| compound | case | method | mean NN distance [angstrom] | smallest first-neighbour distance of tantalum [angstrom] | maximum distance from Ta to its first-shell neighbors [angstrom] |
|---|---|---|---|---|---|
| B-Ta2O5 | +6.75% shear strain between [001] and [010] | r2SCAN meta-GGA | 1.886 | 1.826 | 2.301 |